Simulation summary

r²SCAN run on Ho in Fm-3m finished: mean Bader basin volume (Ho) = 30.7 Å³
r2SCAN+rVV10 run on C36H22F10 in P-1 finished: mean Bader basin volume (C) = 10.1 Å³, mean Bader basin volume (H) = 6.8 Å³, mean Bader basin volume (F) = 14.6 Å³
r²SCAN run on Nb14PtSn in Cmmm finished: mean Bader basin volume (Nb) = 17.4 Å³, mean Bader basin volume (Pt) = 22.8 Å³, mean Bader basin volume (Sn) = 21.5 Å³
r²SCAN run on Mg2PtGa6 in C2/m finished: mean Bader basin volume (Mg) = 7.0 Å³, mean Bader basin volume (Pt) = 28.8 Å³, mean Bader basin volume (Ga) = 19.1 Å³
r2SCAN+rVV10 run on Fr3O9Sb5 in P31m finished: mean Bader basin volume (Fr) = 42.6 Å³, mean Bader basin volume (Sb) = 25.6 Å³, mean Bader basin volume (O) = 18.7 Å³
r²SCAN run on Ag4Zn2Ga in Cmmm finished: mean Bader basin volume (Ag) = 19.2 Å³, mean Bader basin volume (Zn) = 13.5 Å³, mean Bader basin volume (Ga) = 15.2 Å³
r2SCAN+rVV10 run on Bi10Sr11 in I4/mmm finished: mean Bader basin volume (Sr) = 22.1 Å³, mean Bader basin volume (Bi) = 51.2 Å³
r²SCAN run on Ni12P7Yb2 in P-6 finished: mean Bader basin volume (Yb) = 13.5 Å³, mean Bader basin volume (Ni) = 10.5 Å³, mean Bader basin volume (P) = 14.4 Å³
r²SCAN run on AgAu6GaSr2 in C2/m finished: mean Bader basin volume (Sr) = 20.2 Å³, mean Bader basin volume (Ag) = 21.3 Å³, mean Bader basin volume (Au) = 26.6 Å³, mean Bader basin volume (Ga) = 15.1 Å³
r²SCAN run on AlCuNi2 in Fm-3m finished: mean Bader basin volume (Ni) = 14.1 Å³, mean Bader basin volume (Cu) = 11.2 Å³, mean Bader basin volume (Al) = 5.7 Å³
r2SCAN+rVV10 run on Cl2FGa in Pnna finished: mean Bader basin volume (Ga) = 10.4 Å³, mean Bader basin volume (Cl) = 33.9 Å³, mean Bader basin volume (F) = 14.9 Å³
r²SCAN run on F8NaZr2 in C2/m finished: mean Bader basin volume (Na) = 9.1 Å³, mean Bader basin volume (Zr) = 10.6 Å³, mean Bader basin volume (F) = 12.5 Å³
r²SCAN run on Ca3In7Ir4 in C2/m finished: mean Bader basin volume (Ca) = 14.1 Å³, mean Bader basin volume (Ir) = 28.6 Å³, mean Bader basin volume (In) = 21.7 Å³
r²SCAN run on Au2CoLa6Pt in P21/c finished: mean Bader basin volume (La) = 27.4 Å³, mean Bader basin volume (Co) = 25.8 Å³, mean Bader basin volume (Pt) = 34.6 Å³, mean Bader basin volume (Au) = 39.3 Å³
r²SCAN run on CrIr12Mn3 in P4/mmm finished: mean Bader basin volume (Cr) = 8.7 Å³, mean Bader basin volume (Mn) = 9.0 Å³, mean Bader basin volume (Ir) = 15.5 Å³
r2SCAN+U+rVV10 run on CsRbMnBr4 in P21/m finished: mean Bader basin volume (Cs) = 40.2 Å³, mean Bader basin volume (Rb) = 28.8 Å³, mean Bader basin volume (Mn) = 14.6 Å³, mean Bader basin volume (Br) = 42.7 Å³
r2SCAN+rVV10 run on AgAuCl6Cs2 in Fm-3m finished: mean Bader basin volume (Cs) = 34.8 Å³, mean Bader basin volume (Ag) = 16.4 Å³, mean Bader basin volume (Au) = 17.6 Å³, mean Bader basin volume (Cl) = 27.2 Å³
r2SCAN+rVV10 run on C14H13BN6ORuS in P-1 finished: mean Bader basin volume (S) = 20.7 Å³
r²SCAN run on CoGe4Ni15 in P4/mmm finished: mean Bader basin volume (Co) = 10.4 Å³, mean Bader basin volume (Ni) = 10.6 Å³, mean Bader basin volume (Ge) = 12.3 Å³
r²SCAN run on SSc3Se3 in I4132 finished: mean Bader basin volume (Sc) = 10.8 Å³, mean Bader basin volume (Se) = 31.9 Å³, mean Bader basin volume (S) = 26.2 Å³
r²SCAN run on BeSi3Yb2 in Fmmm finished: mean Bader basin volume (Yb) = 15.9 Å³, mean Bader basin volume (Be) = 4.2 Å³, mean Bader basin volume (Si) = 23.9 Å³
r²SCAN run on Cu3Pt6Ti in P21/m finished: mean Bader basin volume (Ti) = 8.6 Å³, mean Bader basin volume (Pt) = 17.1 Å³, mean Bader basin volume (Cu) = 10.4 Å³
r²SCAN run on CeIrAl4Si2 in P4/mmm finished: mean Bader basin volume (Ce) = 21.2 Å³, mean Bader basin volume (Ir) = 40.3 Å³, mean Bader basin volume (Al) = 7.2 Å³, mean Bader basin volume (Si) = 26.7 Å³
r²SCAN run on La2Ir3Ga in R-3m finished: mean Bader basin volume (La) = 19.1 Å³, mean Bader basin volume (Ir) = 21.1 Å³, mean Bader basin volume (Ga) = 13.3 Å³